First-principles data

With r2SCAN+rVV10, we obtain for V(110) on Ca-ended CaZrO3(010) (orthorhombic perovskite structure) a spacing of 1.29 Å.
With an estimate of the branch point (r2SCAN+rVV10), we obtain for Sr2Cd2SbAsF2 (Pmma) a height of the branch point above the valence-band top of -0.30 eV.
With r2SCAN+rVV10, we obtain for hexagonal Ti (0001) on a cubic AlSb (111)B substrate a shortest distance across of 2.71 Å and an interface dipole of -0.660 eV.
With DD-RSH-CAM with spin-orbit coupling, we obtain for WTe3O12 (R-3) a calculated excess of the least direct gap over the band gap by DD-RSH-CAM of 0.03 eV.
Calculations on PtO2 on PbFI with HSE06 with r2SCAN's spin-orbit shift yield a calculated lower sheet's gap of 2.77 eV and a calculated upper sheet's gap of 3.43 eV.
With PBEsol, we obtain for MgHf2Ti2Hg4B4 (P-3m1) a magnetic moment of 0.00 μB/atom.
With r²SCAN, we obtain for amorphous HfSiO4 with an Al3Ba metal gate (remark: a learned potential made the glass; this method failed a lab check: effective work function on HfO₂) an effective work function of 3.63 eV.
With r2SCAN+rVV10, we obtain for tetragonal Pd4Se (110) on a cubic CaS (100) substrate (remark: this method failed a lab check: work of separation) a work of separation of 1.46 J/m².
Calculations on a monoclinic Ta2Te3 (20-1) contact to cubic ZnS (100) with r2SCAN+rVV10 with HSE06 band edges (remark: this method failed a lab check: a barrier's change between two metals on one substrate) yield an electron barrier of 2.50 eV and a hole barrier of 0.899 eV.
With r2SCAN+rVV10, we obtain for I4/mmm La2BiO2(101) on P63mc CdS(0001)B, fit 2 (remark: this method failed a lab check: work of separation) a work of separation of 1.15 J/m².
Calculations on tetragonal CaWO4 (112) on a monoclinic YNbO4 (22-1) substrate with r2SCAN+rVV10 yield a work of separation of 2.14 J/m², a shortest distance across of 2.34 Å and an interface dipole of -0.108 eV.
Calculations on cubic BN (110) on a tetragonal HfSiO4 (110) substrate with r2SCAN+rVV10 yield a work of separation of 1.21 J/m², a shortest distance across of 1.52 Å and an interface dipole of 1.47 eV.
With r2SCAN+rVV10, we obtain for TaN (10-11) (P-62m) on a hexagonal GaN (11-20) substrate a shortest distance across of 1.94 Å and an interface dipole of -0.196 eV.
With r2SCAN+rVV10, we obtain for P63/mmc Mg(10-10) on I4/mmm TiH2(101) a work of separation of 1.65 J/m², a shortest distance across of 1.96 Å and a contact potential of -0.488 eV.
Calculations on cubic ZnS (100) on a tetragonal Sr2TiO4 (001) substrate with r2SCAN+rVV10 yield a work of separation of 1.15 J/m², a shortest distance across of 1.92 Å and an interface dipole of 2.67 eV.
Calculations on the junction between InAs and In0.5Al0.5As0.75Sb0.25 grown on In0.75Al0.25As(001) with HSE06 + SOC yield an electron barrier from the first layer into the second of 0.720 eV, a hole barrier from the first layer into the second of 0.0582 eV, a calculated first layer's gap of 0.316 eV and a calculated second layer's gap of 1.09 eV.
With r2SCAN+rVV10, we obtain for cubic Au (110) on a cubic Cr (110) substrate, fit 2 a work of separation of 3.64 J/m², a shortest distance across of 2.64 Å and a contact potential of 0.201 eV.
With r2SCAN+rVV10, we obtain for hexagonal Hf (0001) on a TiO2 (112) (I41/amd) substrate a shortest distance across of 2.14 Å and an interface dipole of -0.724 eV.
With r²SCAN, we obtain for SrTaN2 (R-3m) a density of 9.35 g/cm³, an energy above competing phases of 144 meV/atom, a cohesive energy of 6.05 eV/atom and a states at Fermi level of 0.34 per eV per atom.
With r2SCAN+rVV10 with HSE06 band edges, we obtain for trigonal Nd2O3 (0001) grown on tetragonal BaO2 (110) (remark: 4f levels left out) a valence offset (film less substrate) of -0.0959 eV and a conduction offset (film less substrate) of 1.32 eV.
Calculations on cubic Ag (100) on a hexagonal WC (10-10) substrate with r2SCAN+rVV10 yield a work of separation of 2.60 J/m², a shortest distance across of 2.46 Å and a contact potential of -1.17 eV.
With r2SCAN+rVV10 with HSE06 band edges, we obtain for hexagonal BaAgP (10-12) grown on cubic ZrCoBi (110) a valence offset (film less substrate) of 0.0513 eV and a conduction offset (film less substrate) of -0.509 eV.
With r2SCAN+rVV10 with HSE06 band edges, we obtain for WS2 on PtSe2 an electron barrier from the lower sheet into the upper of 0.308 eV.
With r2SCAN+rVV10, we obtain for Fddd TiGe2(111) on F-43m BN(110), fit 3 a shortest distance across of 3.07 Å and an interface dipole of 0.0413 eV.
Calculations on NaMgZnAlS4 (P-42c) with r²SCAN yield a magnetic moment of 0.00 μB/atom.
Calculations on FeTi2O5F (I41md) with r2SCAN+U yield a magnetic moment of 0.00 μB/atom.
With r2SCAN+rVV10, we obtain for cubic LaS (100) on an orthorhombic NiGe (011) substrate a work of separation of 1.67 J/m², a shortest distance across of 2.82 Å and a contact potential of -2.78 eV.
Calculations on a vertical ZrS3/CdI2 heterostructure of monolayers with r2SCAN+rVV10 with HSE06 band edges yield an electron barrier from the lower sheet into the upper of -1.07 eV.
Calculations on a vertical PtSeTe/MoSSe heterostructure of monolayers with HSE06 with r2SCAN's spin-orbit shift yield a calculated lower sheet's gap of 1.94 eV and a calculated upper sheet's gap of 1.13 eV.
With r2SCAN+rVV10, we obtain for cubic Pt (111) on a trigonal MgI2 (0001) substrate a shortest distance across of 3.06 Å and an interface dipole of 1.37 eV.
Calculations on cubic ScS (100) on a cubic SrO (100) substrate, fit 2 with r2SCAN+rVV10 (remark: this method failed a lab check: work of separation) yield a work of separation of 0.604 J/m².
With r2SCAN+rVV10, we obtain for F-43m CdS(110) on Pa-3 RuSe2(100), fit 2 a work of separation of 0.802 J/m², a shortest distance across of 2.52 Å and an interface dipole of 0.387 eV.